First-principles data

- trigonal B₂Be₂CaFKO₆ (P3̄1c, trigonal): r2SCAN meta-GGA highest infrared-active longitudinal optical mode frequency 1402 cm-1